Computed values

HfV2C (#129) by r²SCAN => heat of formation -0.5 eV atom⁻¹